Computed values

Sn2Ag3Ge3P6(100) surface (I-43m, No. 217), terminated by a half-occupied layer of Ge over 2 Sn by DFT-r2SCAN -> computed band gap at the surface 0.00 eV
ZnCu2SiTe3S(010) surface (Cm, No. 8), terminated by Te over Cu by DFT-r2SCAN -> computed band gap at the surface 0.56 eV
Y2TiVO6 (P21/c), (111) surface, ending in 3 O over O by r2SCAN+U -> computed band gap at the surface 0.94 eV
NiSr4O6(01-12) surface (R-3c, No. 167), terminated by a half-occupied layer of Sr over O by r2SCAN+U -> computed band gap at the surface 1.50 eV
Mo2K2O7(100) surface (P-1, No. 2), terminated by O over O and O by DFT-r2SCAN -> computed band gap at the surface 3.81 eV
clausthalite (PbSe), (111) surface, terminated by a half-occupied layer of Pb over Se by r2SCAN+rVV10 -> computed band gap at the surface 0.56 eV
SrTiP2O8(20-1) surface (C2/c, No. 15), terminated by a half-occupied layer of SrO2 over 2 O by DFT-r2SCAN -> computed band gap at the surface 1.76 eV
ZnCdMg2Se4(102) surface (I-42m, No. 121), terminated by ZnCdMg2Se4 over ZnCdMg2Se4 by r2SCAN+rVV10 -> computed band gap at the surface 2.23 eV
Ba3Si6O12N2(11-21) surface (P-3, No. 147), terminated by N over SiO by DFT-r2SCAN -> computed band gap at the surface 4.32 eV
MgAg3F6(010) surface (P21/c, No. 14), terminated by a half-occupied layer of F over a half-occupied layer of F, Ag, F, AgMg, F, Ag, 2 F, 2 F and Ag by DFT-r2SCAN -> computed band gap at the surface 0.30 eV
CaSr2TeO6(10-1) surface (P21/c, No. 14), terminated by O over O by DFT-r2SCAN -> computed band gap at the surface 3.08 eV
Zn2P2Se6 (R-3), (10-14) surface, ending in Se (out of ZnSe2) over ZnSe (out of ZnSe2) and P by r2SCAN+rVV10 -> computed band gap at the surface 1.67 eV
orthorhombic BaSi2 (Pnma), (100) surface, ending in Ba over Si, Ba and 3 Si by DFT-r2SCAN -> computed band gap at the surface 1.03 eV
BeB2C2 (Pmmn), (011) surface, ending in 2 C over Be by DFT-r2SCAN -> computed band gap at the surface 0.12 eV
WCs2S4(100) surface (Pnma, No. 62), terminated by CsS2 over S, a half-occupied layer of W and CsS by r2SCAN+rVV10 -> computed band gap at the surface 1.90 eV
Bi6Cr2O15 (Ccc2), (100) surface, ending in half a plane of O over O and O by DFT-r2SCAN -> computed band gap at the surface 2.03 eV
K2NiZr2F12·6H2O (P21/c), (001) surface, ending in H over 2 F by r2SCAN+U -> computed band gap at the surface 5.16 eV
CaO2(111) surface (C2/c, No. 15), terminated by O over Ca, O and O by DFT-r2SCAN -> computed band gap at the surface 3.19 eV
ordered Ge0.5Si0.5S2(001) surface (I-4, No. 82), terminated by a half-occupied layer of Ge over 2 S by DFT-r2SCAN -> computed band gap at the surface 2.20 eV
InBF4(100) surface (Pnma, No. 62), terminated by F (out of BF) over B (out of BF) and 2 F by DFT-r2SCAN -> computed band gap at the surface 4.31 eV
Y4GeO8 (Pnma), (010) surface, ending in half a plane of O over half a plane of Y, half a plane of Y, half a plane of O and O by DFT-r2SCAN -> computed band gap at the surface 2.89 eV
BaCuPO4F(001) surface (P212121, No. 19), terminated by BaO over O by DFT-r2SCAN -> computed band gap at the surface 0.66 eV
CuYSe2(201) surface (C2/m, No. 12), terminated by CuSe over Y by DFT-r2SCAN -> computed band gap at the surface 1.41 eV
ThOTe (P4/nmm), (001) surface, ending in Te over Th by DFT-r2SCAN -> computed band gap at the surface 1.10 eV
MgCaLiSiN3(110) surface (C2/m, No. 12), terminated by N over LiCa by DFT-r2SCAN -> computed band gap at the surface 2.11 eV
CuYCaS3(011) surface (Cmcm, No. 63), terminated by Cu over S by DFT-r2SCAN -> computed band gap at the surface 0.57 eV
antifluorite Li2Se (Fm-3m), (331) surface, ending in Li over Se by DFT-r2SCAN -> computed band gap at the surface 3.48 eV
triclinic CuWO4 (P-1), (001) surface, ending in O over CuO by DFT-r2SCAN -> computed band gap at the surface 0.99 eV
Mg2Ge2As3P(100) surface (C2, No. 5), terminated by a half-occupied layer of As over MgGe by DFT-r2SCAN -> computed band gap at the surface 0.68 eV
NiAgF3(130) surface (Cmcm, No. 63), terminated by Ag over F by r2SCAN+U -> computed band gap at the surface 2.31 eV
SrTeO3 (P21/c), (001) surface, ending in O over Sr by DFT-r2SCAN -> computed band gap at the surface 4.02 eV
Ta2La5O12(11-2) surface (C2/m, No. 12), terminated by O over TaO4 by DFT-r2SCAN -> computed band gap at the surface 0.89 eV